First-principles data

## Al2Ti2W in C2/m, biaxially strained by -2.4% in the (001) plane
rMS-RPBEl results
density of electronic states g(E) within roughly 0.2 eV on either side of the Fermi level: 0.622 states/eV per atom

## C3Ge3Si5Zr in P3m1
DFT (r2SCAN) results
remark: doubtful
density of electronic states g(E) within roughly 0.4 eV on either side of the Fermi level: 0.330 states/eV per atom